Calculated properties

* orthorhombic Ni8Ir18Au (space group Immm, #71): r2SCAN D_calc 19.09 g/cm³, energy relative to competing phases 64 meV/atom, E_coh per atom 6.20 eV/atom, density of states at the Fermi level 1.06 per eV per atom
* cubic Li2ZnF4(100) slab (space group Fd-3m, #227): r2SCAN surface energy 0.70 J m⁻²
* trigonal CsSc6Te6Se3 (space group P-31m, #162): r2SCAN+rVV10 formation energy per atom -1.58 eV/atom
* C3Bi2Se2 (space group P-3m1): r2SCAN formation energy per atom -0.11 eV/atom